First-principles data

formula, space group, case, theory, remark, ΔV/V_0 [%]
rhombohedral InOSc2, "R-3m, #166", at 3 GPa, r2SCAN, -, -2.612
hexagonal CoFe3Nb2, "P63/mmc, #194", at 4 GPa, PBEsol, -, -1.582
tetragonal Se2Sr2Te, "I4/mmm, #139", at 1 GPa, HSE06, -, -2.680
trigonal Ni2Pd7SbSn2, "P-3m1, #164", at 4 GPa, r2SCAN, -, -2.226
tetragonal O4V2Zn, -, at 4 GPa, PBEsol, -, -1.941
monoclinic S2Sc6Se2Te5, "C2/m, #12", at 0.5 GPa, HSE06+D3, -, -2.151
triclinic C4H5N3O2, "P1, #1", at 6 GPa, r2SCAN+D3(BJ), -, -18.40
trigonal Ag3Ba2NiSi2, "P3m1, #156", at 2 GPa, r2SCAN, -, -3.276
tetragonal Al5CoNbRu5, "I-4m2, #119", at 9 GPa, r2SCAN, -, -3.668
triclinic Bi2C15O15W3, "P-1, #2", at 1.5 GPa, r2SCAN+rVV10, doubtful: two programs disagree under rVV10, -8.605
hexagonal krypton (Kr), "P63/mmc, #194", at 1.5 GPa, HSE06+D3, -, -27.63
CaFe2C2, I4/mmm, at 2 GPa, r2SCAN, -, -1.493
Hf2Zr5C3N4, R3m, at 8 GPa, r2SCAN, -, -2.931
h-ditungsten trinitride, -, at 6 GPa, r2SCAN+D3(BJ), -, -4.705
rhombohedral Ni3Pd3Pt2, "R3m, #160", at 8 GPa, PBEsol, -, -3.199
SnCdTeSe, P4/mmm, at 1 GPa, r2SCAN, -, -1.799